First-principles data

At the GGA-PBEsol level, Hf$_{3}$Cr$_{2}$C$_{2}$N$_{3}$ (space group R3m) (at the lattice parameters of Ti$_{3}$Cr$_{2}$C$_{2}$N$_{3}$) (remark: doubtful) shows a calculated bandgap of 0.0 eV.
At the GAM level, Re2SSeTe2 (space group R3m) shows a calculated bandgap of 0.0 eV.
According to rev-vdW-DF2, Ba$_{3}$SrGe$_{2}$O$_{6}$ (space group P$\bar{3}$m1) (under biaxial strain of -1% in the (10$\bar{1}$0) plane) has a calculated bandgap of 2.3 eV.
At the r²SCAN level, Pd$_{4}$InGa$_{5}$ (space group Cm) (sheared by +6.75% between the [010] and [100] axes) shows a calculated bandgap of 0.0 eV.
According to rev-vdW-DF2, SbAs$_{5}$S$_{3}$Se$_{6}$ (space group Cm) (uniaxial strain ∥ [100]: -1.5%) has a calculated bandgap of 0.3 eV.
According to r²SCAN, NaTiSe$_{4}$ (space group P2$_{1}$/c) ((010) plane strained biaxially by +3%, remaining dimensions unchanged) has a calculated bandgap of 1.3 eV.
According to HSEsol, RhNiCu3Al5 (space group P4mm) (-1% biaxial strain in the (100) plane) has a calculated bandgap of 0.0 eV.
At the HSE level, Mo$_{3}$Pt$_{5}$ (space group P4/mmm) shows a calculated bandgap of 0.0 eV.